Computed values

| Crystal | Case | Theory | Remark | Net Co growth per cycle (200 °C) [atoms/nm²] | Net Si growth per cycle (200 °C) [atoms/nm²] |
|---|---|---|---|---|---|
| thermal ALD of CoSi on Co/Si-terminated CoSi(100) from Co(Me-amd)2, then Si2Cl6, then H2 | doses: 10 Pa for 2 s then 100 Pa for 10 s then 100 Pa for 10 s, with 5 s purges, Me-amd: N,N'-dimethylacetamidinate | a mean-field microkinetic model on r²SCAN+rVV10//rev-vdW-DF2 (worse than guessing on published processes) | this model missed its lab check; growth from the precursor alone may be false; the precursor already loosens a ligand as it lands; the model has no sink for the precursor's carbon, so any that stays limits growth; the precursor may be bound too weakly, as this method favours another spin; the slab's lower magnetic state isn't used; unlimited, CVD-like growth from an endless supply of gas, off the film's composition, with solid Si3N4 favoured | 12 | 0.27 |
| thermal AB-cycle ALD of CoSi2 (A = Co(CH2CHCH2)(CO)3, B = Si2H6) on Si-terminated CoSi2(111) | doses: 10 Pa for 2 s then 100 Pa for 10 s, with 5 s purges | a mean-field microkinetic model on rev-vdW-DF2 (worse than guessing on published processes) | this model missed its lab check; growth from the precursor alone may be false; the model has no sink for the precursor's carbon, so any that stays limits growth; self-limited growth, with solid C favoured | 1.7 | 3.4 |